Computed values

When Mg2Zn3S3Se2 (R3m) is calculated with PW91, the me* is 0.18 m₀.

We ran PBEsol on Hf4ZrAl3 (P-6m2) and found that its formation energy per atom is -0.2 eV/atom.

We ran MACE-MPA-0 (machine-learned potential) on Ni3PdSi4 (nickel palladium silicide) (Pm) and found that its formation energy per atom is -0.5 eV/atom.

We ran PET-OMAD-S (machine-learned potential) on a neutral Ti vacancy (next to 3 Ge and 7 Si) in Ti2GeSi3 (C2) (36-atom cell, from the pure elements) and found that its formation enthalpy is 3.8 eV.

When a (100) slab of Mg3Zn2HgO6 (magnesium zinc mercury oxide) (C2) (14.7 Å film) is calculated with PBEsol, the theoretical band-gap energy is 1.2 eV.

We ran PET-OMat-S+D3(BJ) (machine-learned potential) on a sheet of MoSeTe (P3m1) (1 layer) and found that its formation energy per atom is -0.3 eV/atom.

When V(Ge)× in Ge (P-3m1) (36-atom cell) is calculated with PBEsol, the total spin magnetic moment of the cell is 0.001 μ_B and the maximum spin magnetic moment on a single atom is 0.000 μ_B.

We ran PBEsol on a (001) film of Ba2CuO3 (about 13 Å thick (on the ordered crystal's own axes), with Ca for the outermost Ba) and found that its theoretical band-gap energy is 0.0 eV.

When a neutral Cd vacancy (next to 4 Cd and 8 Os) in Os4Cd3Si3 (C2/m) (30-atom cell) is calculated with r2SCAN, the avg. 1NN radial relaxation around the defect (+ outward, − inward) is -0.165 Å and the maximum change in position of a host atom is 1.110 Å.

When V(Pt)× (next to 1 Ir, 2 Ni, 1 Pt and 6 Si) in IrPt2Ni5Si8 (iridium platinum nickel silicide) (Pm) (32-atom cell) is calculated with r2SCAN, the N(E) within ~0.4 eV of EF is 0.262 states/eV per atom.

When a (010) slab of TiO2 (titanium oxide) (Pnma) (7.4 Å film) is calculated with PET-MAD-S 1.6 (machine-learned potential), the E_surf is 0.6 J/m². In experiments on TiO2 (rutile, P42/mnm), the mean surface energy is 2.2 J/m² (calorimetry).

When a sheet of In2SeS (P3m1) (1 layer) is calculated with LDA (remark: doubtful), the electron affinity (EA) is 5.1 eV.

We ran PBEsol on Li(i)× in InGaAl2O6 (indium gallium aluminum oxide) (R3) (40-atom cell) and found that its maximum change in position of a host atom is 0.276 Å.

We ran PBEsol on Re(Ru)× in ReRu intermetallic (R-3m) (32-atom cell, Re-rich) and found that its formation enthalpy is 0.1 eV.

When the (11-20) surface of K2Sn2AsSb (P3m1) (6.5 Å film) is calculated with PBE, the electron affinity (EA) is 2.8 eV.

We ran r2SCAN+D3(BJ) on V(Se)× (site 3 of 3) in HfSnSSe3 (P3m1) (24-atom cell, from the pure elements) and found that its formation enthalpy is 4.1 eV.

When a neutral Ge vacancy (site 3 of 3) in CaGe2O5 (P-1) (32-atom cell) is calculated with LDA, the theoretical widest gap in the density of states around EF is 2.301 eV and the theoretical occupied-unoccupied gap is 0.000 eV.

We ran LDA on a (11-20) slab of Ga2AlSb3 (gallium aluminum antimonide) (P3m1) (4.3 Å film) and found that its E_surf is 0.6 J/m².

We ran LDA on the (0001) surface of hcp Li (P63/mmc) (10.0 Å film) (remark: doubtful: it includes the strain energy of another functional's geometry) and found that its E_surf is 0.5 J/m².

We ran PBEsol on Mg(Si) (site 2 of 4) in CSi7 (P-4m2) (1 in 28) (remark: doubtful) and found that its N(E) within ~0.4 eV of EF is 0.151 states/eV per atom.

When Cu2AlGaO4 (P-3m1) is calculated with PBE, the average volume per atom is 11 Å^3/atom.

When Ge(Bi) in Li6SbBi (R-3m) (under -0.5% of biaxial strain in the (0001) plane ({111} on the underlying cubic axes), 1 in 4) is calculated with PBE (remark: doubtful), the total spin magnetic moment of the cell is 0.477 μ_B and the maximum spin magnetic moment on a single atom is 0.064 μ_B.

When NbVN2 (Pmma) is calculated with PBE, the N(E) within ~0.4 eV of EF is 0.360 states/eV per atom.

When Hf3ZrTe5Se3 (Cm) is calculated with PBE, the N(E) within ~0.4 eV of EF is 0.211 states/eV per atom.

We ran PBE on InGa2AlO6 (Cm) and found that its average nearest-neighbor distance around Ga (CN = 4) is 1.943 Å.

We ran PET-OMat-S (machine-learned potential) on Sn(Sb) in GeSb2Te4 (R-3m) (1 in 8) and found that its substitution energy E_sub is -0.3 eV.

When ZnCdO2 (P-4m2) is calculated with PBEsol, the theoretical band-gap energy is 0.0 eV.

We ran HSE06@PBE on a (100) slab of ZrO2 (zirconium oxide) (P4_2/nmc) (5.4 Å film) and found that its valence band maximum below the vacuum level is 5.9 eV.

We ran PBE+D3(BJ) on TaSnS4 (tantalum tin sulfide) (P2/m) and found that its N(E) within ~0.2 eV of EF is 0.406 states/eV per atom.

We ran PBEsol on a L12 Ni3Mn(111) slab (6.1 Å film) and found that its E_surf is 2.5 J/m².

We ran PBEsol on Ag(Cu) in Cu (Fm-3m) (1 in 27) (remark: doubtful: the cell may not be fully relaxed) and found that its unit cell dimension a is 3.582 Å, its mean dopant-site bond length (CN = 12) is 2.574 Å and its atomic volume change ΔΩ/Ω0 is 1.938 %.

We ran PBE on a sheet of Zr4N4Cl3Br (remark: doubtful) and found that its valence band maximum below the vacuum level is 6.6 eV.